Calculated properties

α-cristobalite SiO2(101) with 4.9 NH2 per nm², etch step (*O)3Si(OH) + H2O(g) → (*O)2Si(OH)2 + *OH (H2O breaking the Si-O back bond), 1.63 nm² cell / r²SCAN+rVV10 (remark: the surface is metastable, as it has a lower form) / ZPE correction to the activation energy from the adsorbed state -0.13 eV / ZPE correction to ETS (referenced to the separated reactants) -0.01 eV / zero-point energy term in the adsorption energy of the pre-reaction complex 0.12 eV / ΔE_ZPE for forming the product from the separated reactants 0.10 eV
gallium(III) nitride (GaN), nitrogen on the gallium site, charge -2, spin 1, about C1 symmetry, nucleus: N with 1 N at 1.27 Å and 1 Ga at 1.91 Å, part of the defect and with the most spin / r²SCAN on HSE06 geometries (remark: the state is in doubt; the ground state is unsure) / ¹⁴N nuclear quadrupole coupling constant -0.68 MHz / Voronoi atomic spin population ρ 1.021 electrons
an O vacancy near the interface of orthorhombic HfO2(100) on amorphous SiO2, 4.6 Å into the amorphous SiO2 from interface 2, at a site bonded to 2 Si / HISS (remark: one site in one model; not converged with the cell's size; the same calculation in HSE06 missed its lab check) / ε(+2/0) − E_VBM (orthorhombic HfO2) 2.80 eV
tetragonal germanium oxide, diffusion of interstitial tantalum, path: the lowest for long-range travel along one line, charge +3 / DD-r²SCAN (remark: not checked against measurements) / migration energy barrier 3.09 eV
bare Cu(111) surface, O atom (in C5O5W; bonded to C; one of 5 alike) of the adsorbed product of the step W(CO)6 → W(CO)5* + CO*, coverage 1.14 per nm² / r²SCAN ΔSCF on r²SCAN+rVV10 geometries (remark: its lab check passed, but had no case like this; the product may have lower forms) / O 1s binding energy (referenced to the Fermi level, calibrated to one measured line) 532.29 eV
aluminium (Al) (No. 225), interstitial phosphorus atom, most stable site, P next to 6 Al, host Al displaced off the lattice sites / DFT (r2SCAN) (remark: rough, from a coarse k-mesh) / relaxation volume ΔV_rel 24.4 Å^3
Ge(110) with a single fluorine atom chemisorbed on each first-layer germanium atom, etch step (*Ge)GeF3 + *Ge-F → *Ge + *Ge + GeF4(g) (GeF4 leaving, with a neighbour's F; once the site has reacted with 2 F2), 1.36 nm² cell / RPBE//r²SCAN+rVV10 (remark: r2SCAN+rVV10 missed its lab check on barriers; may include the relief of strain in an etched pit; other bonds change too) / transition-state energy relative to the adsorbed products 0.64 eV
the reaction Si3H8* → SiH3SiH2SiH2* + H* on Si-terminated tetragonal MoSi2(112) precovered with 9.7 CO per nm², 1.24 nm² cell / rev-vdW-DF2 (remark: this method missed its lab check on clean surfaces' barriers; the layer has a lower arrangement that the search missed; the surface itself rearranges; counts from the reactant's rearranged layer; the top may be too high, as its layer is in a higher form than the reactant's; may include a further rebuilding of the surface; any barrier to entering the layer is left out; the top lies below the separated reactants or products) / TS energy vs. gas-phase reactant 0.22 eV
HfO2 (Pca21), Lu on Hf's site, charge +1, spin 1, about C1 symmetry, nucleus: Hf with 7 O at 2.05 to 2.21 Å, 2.16 Å from the atom with the most spin / DD-PBE0 on HSE06 geometries (remark: a lower, rearranged state exists; the electron may be partly the host's own; the isotropic part lacks core polarization) / isotropic hyperfine coupling constant of ¹⁷⁷Hf -10.3 MHz / ¹⁷⁷Hf dipolar HFC A_dip (A∥ = A_iso + 2A_dip) 0.35 MHz
interstitial O in amorphous In-Zn oxide (In:Zn = 2:1), at a site where it rests at charge 0 as a peroxide ion, with O bonded to In at 2.16 Å, In at 2.36 Å, In at 2.43 Å, In at 2.57 Å, and O bonded to In at 2.20 Å, In at 2.31 Å, Fermi level at the conduction band minimum, against ½O2 / DD-PBE0 (remark: a learned potential made the glass; not checked against measurements, and a related check on crystals missed; one site in one model; includes a lasting rearrangement of the glass) / formation energy at charge 0 0.94 eV
an NbOI2-type monolayer of HfOI2, relaxed from a polar start / r²SCAN+rVV10 (remark: not checked against measurements; it has no polar well) / thickness d (outermost atomic plane to outermost atomic plane) 4.15 angstrom
a single Co adatom on Ta(110) with Si in a quarter of its top layer / transition-state theory on PBEsol with r²SCAN+rVV10's prefactor (remark: not checked against measurements; the adatom is metastable, as it's lower once it enters or rearranges the surface; probably depends on the cell's size; the added element's arrangement is assumed) / hop frequency per pathway in the easiest direction at 25 °C 2.5e-09 s⁻¹ / hop frequency per pathway in the easiest direction at 100 °C 5.1e-05 s⁻¹ / hop frequency per pathway in the easiest direction at 250 °C 4.3 s⁻¹ / hop frequency per pathway in the easiest direction at 400 °C 2300 s⁻¹
supported In_4 cluster on bare TiC(100), lowest form found, unreacted with the surface / RPBE (remark: the same calculation in r2SCAN+rVV10 missed its lab check) / island binding energy per atom with respect to well-separated adatoms (> 0 if bound) 0.22 eV / dissociation energy for loss of one atom as an isolated adatom 0.48 eV / energy released per atom on forming the adsorbed cluster from free gas-phase atoms (positive if exothermic) 1.85 eV / binding energy relative to separate adsorbed clusters of 2 and 2 atoms (positive if bound) 0.91 eV
hydroxylated anatase TiO2(001), with 4.7 terminal OH per nm², surface Ti atom (bonded to 5 O, and to F of the adsorbate; 1.6 Å below the adsorbate-free surface's top heavy atom; one of 3 alike) beside intact adsorbed HfF4, coverage 0.78 per nm² / r²SCAN+rVV10 (remark: the real surface's full reconstruction is left out) / shortest Ti–O bond length 1.86 angstrom / largest bonded Ti–O distance 1.99 angstrom / substrate–adsorbate bond distance d(Ti–F) 2.07 angstrom
monoclinic ZrO2 (P21/c), Pb on Zr's site, charge -1, spin 1/2, about C1 symmetry, nucleus: O with 3 Zr at 2.13 to 2.21 Å and 1 Pb at 2.31 Å, 2.31 Å from the atom with the most spin / r²SCAN on HSE06 geometries (remark: this charge is never the stable one) / quadrupolar coupling constant χ of oxygen-17 -1.24 MHz / Voronoi atomic spin population ρ 0.107 electrons
bare Ir(111), C atom (in C8H20N2Si; bonded to N and 3 C; C-N 1.49 Å, C-C 1.53 Å) of reacted SiH2(NHtBu)2 (split into C8H20N2Si (on Ir) and 2 × H (on Ir)), coverage 0.63 per nm² / r²SCAN ΔSCF on r²SCAN+rVV10 geometries (remark: its lab check passed, but had no case like this; other products may be lower; a charge-transfer final state, so the main line may lie higher) / C 1s binding energy (referenced to the Fermi level, calibrated to one measured line) 285.70 eV